DFT results

With PET-OMat-S (machine-learned potential), we obtain for trigonal Bi2SnInCu2Pd2 in P3m1 an average volume per atom of 21.3 A^3/atom.
Calculations on monoclinic ordered CuGa0.5Al0.5O2 in P2/m (at 7.5 GPa) with PBE+D3 yield an average volume per atom of 10.2 A^3/atom.